Simulation summary

Mn3Nb2Ti (space group P4/mmm, tetragonal), ε_[100] = -0.5%, uniaxial by DFT (r2SCAN) -> lattice parameter c 9.067 Å, mass per unit volume 7.985 g/cm³, average nearest-neighbour interatomic distance 2.611 Å, shortest bond length from Mn to its first coordination sphere 2.604 Å, maximum first-shell bond length around manganese 2.637 Å, average lateral strain 0.104 %
CsKSbF6 (space group P3m1) by DFT (PBEsol) (remark: without LO-TO splitting) -> ω_max(Γ) 486 cm⁻¹
W2Nb2CN (space group I-4m2, tetragonal) by DFT (r2SCAN) -> theoretical band gap E_g 0.00 eV
ZnAgPO4 (space group I-4, tetragonal) by PBEsol+U -> average electron effective mass 0.41 m_0
NiW3B4 (space group Cm), +3.6% shear strain between [100] and [010] by MACE-MPA-0 (machine-learned potential) (remark: without LO-TO splitting) -> ω_max(Γ) 576 cm⁻¹
Ti2S (space group P6_3/mmc, hexagonal) by HSEsol -> D(E) averaged from about 0.2 eV below to about 0.2 eV above E_F 0.415 states/eV per atom
Nb3Mo3Al2 (space group R32) by mBEEF -> formation enthalpy -0.25 eV per atom
GaSnAgF6 (space group P312, trigonal), keeping the NaSnGaF6 lattice by DFT (r2SCAN) -> lowest zone-centre optic mode frequency (negative when imaginary) -85.96 cm⁻¹, mean high-frequency relative permittivity 3.005, zero-frequency electronic refractive index (directional average) 1.733, birefringence Δn (n_e − n_o) 0.004
Mo2SSe3 (space group P-3m1, trigonal) by DFT-LDA (remark: doubtful: it includes the strain energy of another functional's geometry) -> formation enthalpy -0.56 eV per atom
PbSnSr2Si (space group Pm, monoclinic), +1.2% biaxial strain parallel to (010) by hybrid DFT (HSE06) -> volume 32.2 Å3/atom
Bi4Te4SeS (space group P2/m, monoclinic) by rVV10 (remark: doubtful: the gap is so narrow that the bands may be crossed or inverted) -> theoretical band gap E_g 0.12 eV
weberite-type TaLa3O7, ε_[010] = -1%, uniaxial by DFT (PBEsol) -> volume 14.6 Å3/atom